Calculated properties

With rSCAN, we obtain for MgPd3Ag2 (space group P-3m1) a density of states within about 0.2 eV of the Fermi level of 0.194 states/eV per atom.
Calculations on In4PSb3 (space group R3m) ((0001) in-plane biaxial strain of -4.5%) with DFT-LDA yield a density of states within about 0.2 eV of the Fermi level of 0.066 states/eV per atom, an energy relative to the unstrained cell of 43.70 meV/atom and a mean in-plane stress, positive in tension of -5.153 GPa.
Calculations on Y2NO (space group R-3m) (on the lattice of Sc2NO) with MS2 yield a density of states within about 0.2 eV of the Fermi level of 0.188 states/eV per atom and a mean Fermi velocity of 9.933 10⁵ m/s.
Calculations on Nb3As (space group Pm-3n) with optPBE-vdW yield a density of states within about 0.2 eV of the Fermi level of 0.600 states/eV per atom.
With DFT (r2SCAN), we obtain for MoVC2 (space group P63/mmc) a density of states within about 0.2 eV of the Fermi level of 0.726 states/eV per atom.
With DFT (PBEsol), we obtain for NbTaSi2C4 (space group P3m1) a density of states within about 0.2 eV of the Fermi level of 0.377 states/eV per atom.
Calculations on V4W (space group R-3m) with DFT (PBEsol) yield a density of states within about 0.2 eV of the Fermi level of 1.388 states/eV per atom, a shear modulus (Hill average) of 53.32 GPa, a Young's modulus (Hill average) of 148.0 GPa, an elastic constant C11 of 284.9 GPa, an elastic constant C12 of 182.8 GPa and an elastic constant C13 of 189.3 GPa.
With optB88-vdW, we obtain for TiSnS2Se2 (space group Pm) (at 4 GPa) a density of states within about 0.2 eV of the Fermi level of 0.268 states/eV per atom.
Calculations on TaPt (space group P4/mmm) with rMS-RPBEl yield a density of states within about 0.2 eV of the Fermi level of 0.529 states/eV per atom and a mean Fermi velocity of 6.408 10⁵ m/s.
Calculations on Mg3La (space group Fm-3m) with DFT-LDA (remark: doubtful: the k-mesh, or the interpolation on it, may be too coarse) yield a density of states within about 0.2 eV of the Fermi level of 0.487 states/eV per atom and a mean Fermi velocity of 5.760 10⁵ m/s.
Calculations on indium monophosphide (space group I4/m) (at 1 GPa) with DFT (PBEsol) yield a density of states within about 0.2 eV of the Fermi level of 0.393 states/eV per atom.
With optB86b-vdW, we obtain for La2PtCuZn4 (space group Amm2) a density of states within about 0.2 eV of the Fermi level of 0.463 states/eV per atom.